Computed values

Ru(CH<sub>3</sub>C(CH<sub>2</sub>)CH<sub>3</sub>)Cl(CO)<sub>3</sub> adsorbed on a (110)-oriented RuAl substrate with a mixed Al/Ru terminating layer by rev-vdW-DF2 (remark: a ligand is bound by another atom than usual) -> shortest Ru-Al distance (adsorbate Ru, surface Al) 2.63 Å, shortest bond between an Ru atom of the adsorbate and an Ru atom of the surface 2.75 Å, shortest C-Ru distance (adsorbate C, surface Ru) 1.97 Å, shortest C-Al distance (adsorbate C, surface Al) 2.30 Å, shortest O-Ru distance (adsorbate O, surface Ru) 2.22 Å, shortest Cl-Ru distance (adsorbate Cl, surface Ru) 2.48 Å